tetragonal Ba$_2$UCuO$_6$ [I4/m], S replacing O (4-fold site), 1 in every 18 substituted by DFT-PBEsol -> lattice constant a 5.790 Å, lattice constant c 9.039 Å, mean distance from the doped site to its 2 nearest neighbours 2.327 Å, change in volume per atom 4.063 %
orthorhombic Hf$_4$C$_3$O [Cmmm], neutral interstitial C, 32-atom supercell, referenced to the pure elements by r2SCAN+SOC (remark: doubtful: it includes the strain energy of another functional's geometry) -> formation energy 3.70 eV
trigonal LaYGa$_2$Al$_2$ [P$\bar{3}$m1] by DFT (r2SCAN) -> lattice constant a 4.295 Å, lattice constant c 8.660 Å, density 5.056 g/cm³, mean distance to the nearest neighbour 2.747 Å, shortest distance between two atoms 2.480 Å
orthorhombic La$_3$FeC$_3$ [Cmcm], (0 0 1) slab, slab thickness = 8.2 Å by DFT-PBEsol -> surface energy 1.00 J/m²
monoclinic Mg$_2$IrZn$_2$ [C2/c], In replacing Zn, 1 in every 12 substituted by PET-MAD-S 1.6 (machine-learned potential) -> substitution energy 0.29 eV
orthorhombic CoPtNi$_2$SiGe [Imm2] by PET-OMat-S (machine-learned potential) -> volume 12.7 Å³ per atom
In2Al3N5 [R3m], Er substituting for In (site 2 of 2), 1 in 6 by HISS -> net spin moment of the cell 3 μB, largest spin moment on one atom 2.962 μB
rhombohedral Hf$_2$ZrNbN$_4$ [R$\bar{3}$m], (11$\bar{2}$0) slab, slab thickness = 7.9 Å by MS-B86bl -> density of states within about 0.2 eV of the Fermi level 0.470 states/eV per atom